First-principles data

Compound  Case  Theory  d_TS(C–H), reacting atoms [Å]  d_TS(H–W), reacting atoms [Å]  d_TS(C–W), reacting atoms [Å]
bare W(110) slab  reaction Ru(EtCp)2 → C14H17Ru* + H* (by C-H scission; Ru(EtCp)2 = bis(ethylcyclopentadienyl)ruthenium) at a full inhibitor layer of acetic acid (bound by AcOH → C2H3O2* + ½ H2; 7.4 per nm²), less one molecule per cell,, 1.48 nm² cell  r2SCAN+rVV10  1.69  1.78  2.50